First-principles data

low-density amorphous InGaZnO₄ (4.75 g/cm³), O atom (bonded to 1 In, 1 Ga and 2 Zn; 2.91 Å from the defect) at an O vacancy holding two H (charge 0; as two H on metals; the missing O was bonded to 2 In and 1 Zn; nearest metals In at 2.1 Å, In at 2.5 Å, Zn at 2.5 Å, Zn at 2.6 Å and Zn at 3.7 Å)
functional: LAK on r²SCAN geometries
remark: such values missed their lab check; a learned potential made the glass
C_Q(¹⁷O): 2.87 MHz